Calculated properties

formula; symmetry; functional; density of states within about 0.2 eV of the Fermi level [states/eV per atom]; mean Fermi velocity [10⁵ m/s]
HgTl; Pm-3m, No. 221; HSE06; 0.467; 12.46